Formula & Space group & Functional & Absolute value of the nuclear quadrupole coupling constant of iridium [MHz] & Highest Ir NQR frequency [MHz] & Gold electric field gradient (V$_{zz}$) [×10²¹ V/m²] & Au quadrupolar asymmetry parameter η$_Q$ & Absolute value of the nuclear quadrupole coupling constant of gold [MHz] & Highest Au NQR frequency [MHz] \\
\hline
Ti$_2$IrAu & P4/mmm & r²SCAN & 48.3 & 24.2 & -2.55 & 0.00 & 33.7 & 16.9 \\